Q: What does r2SCAN+rVV10 give for the laurionite-type BaOHI (100) surface (outermost layer H, subsurface Ba, from the bulk band edges)?
A: The electron affinity is 0.47 eV.

Q: What does r2SCAN give for the (0001) surface of ErMg2 [P63/mmc] (ending in Er over Mg and, on the other side, ending in 3 Mg over Er)?
A: The mean surface energy is 1.03 J/m² and the mean tensile surface stress averaged over directions is 0.5 N/m.